{"formula": "beta-trisilicon tetranitride", "case": "technetium substituting for silicon, charge 0, spin 1/2, about Cs symmetry, nucleus: Tc with 4 N at 1.87 to 2.02 Å, part of the defect and with the most spin", "xc": "DD-PBE0 on HSE06 geometries", "remark": "transition-metal guests' couplings missed their lab check; the orbital term is left out, and may be large", "isotropic ⁹⁹Tc hyperfine coupling a [MHz]": -325, "axial ⁹⁹Tc hyperfine coupling b (A∥ = a + 2b) [MHz]": -127}